Computed values

DFT-PBE predicts that HfBe (Cmcm) has a magnetic moment of 0.0 Bohr magnetons per atom.

r2SCAN+rVV10 gives La2I2Br (R-3m) a magnetic moment of 0.0 Bohr magnetons per atom.

r2SCAN+rVV10 predicts that SrCa2Cl6 (C2/c) has a computed electronic band gap of 5.5 eV.

G0W0 from r2SCAN gives potassium acid sulfate (P4_1) (start: r²SCAN) a lowest direct QP gap from one-shot GW starting from r2SCAN of 9.47 eV and a difference between the direct and fundamental band gaps (G0W0 from r2SCAN) of 0.03 eV.

r2SCAN+U+rVV10 gives CsTlCr2Cl6 (Cc) a ΔH_f of -1.5 eV per atom.

DFT-HSE06 gives NaCuZrS3 (Cmcm) a ΔH_f of -1.4 eV per atom.

DFT-r2SCAN predicts that V11Ir2Si3 (Pmm2) has a magnetic moment of 0.0 Bohr magnetons per atom.

DFT-PBE gives Y2Ni17 (R-3m) a bulk modulus B_0 of 160 GPa.

r2SCAN+rVV10 gives AgBiOS (P4/nmm) a mass per unit volume of 8.63 g/cm3, an energy above the lowest-energy combination of other phases of 0 meV/atom and an E_coh of 3.66 eV per atom.

PBE0 gives BaBeNH (Pmc2_1) a ΔH_f of -0.7 eV per atom.

DFT-PBE gives CaIr2P2 (P3_221) a ΔH_f of -0.9 eV per atom.

r2SCAN+rVV10 gives Na5Cu3Au2O10 (C2/m) a bulk modulus B_0 of 78 GPa.

DFT-r2SCAN predicts that CeCo3B2 (P6/mmm) has a bulk modulus B_0 of 203 GPa.

LDA against the same structure gives CsCuF3 (Pbcn) (compare: structure) a LDA energy relative to the lower-energy structure reported for its trial of 54 meV/atom.

DFT-r2SCAN gives MgSn2F6 (P-1) a ΔH_f of -2.8 eV per atom.

r2SCAN+U gives LiCoGeO4 (Imma) (element: Li) a computed band gap after complete Li removal of 1.50 eV.